Calculated properties

Within DFT-r2SCAN, YCu6O8 in Fm-3m is found to have a field gradient Vzz (O) of -12.8 ×10²¹ V/m², a field gradient's asymmetry (O) of 0.13, a quadrupole coupling size (O) of 7.92 MHz and a highest NQR line (O) of 2.37 MHz.
Within DFT-r2SCAN, orthorhombic Li5PSe4F2 in Amm2 is found to have a field gradient Vzz (P) of 0.46 ×10²¹ V/m², a field gradient's asymmetry (P) of 0.49, a field gradient Vzz (F) of -1.68 ×10²¹ V/m² and a field gradient's asymmetry (F) of 0.30.
tetragonal YPd8Ga4 in I4/mmm was studied in DFT-r2SCAN, where its field gradient Vzz (Y) equals 1.78 ×10²¹ V/m², its field gradient's asymmetry (Y) equals 0.00, its field gradient Vzz (Ga) equals 6.32 ×10²¹ V/m², its field gradient's asymmetry (Ga) equals 0.08, its quadrupole coupling size (Ga) equals 26.1 MHz and its highest NQR line (Ga) equals 13.1 MHz.
Within DFT-r2SCAN, MgPd4PtAs in P4/mmm is found to have a field gradient Vzz (Mg) of 0.15 ×10²¹ V/m², a field gradient's asymmetry (Mg) of 0.00, a quadrupole coupling size (Mg) of 0.700 MHz, a highest NQR line (Mg) of 0.210 MHz, a field gradient Vzz (As) of 2.46 ×10²¹ V/m² and a field gradient's asymmetry (As) of 0.00.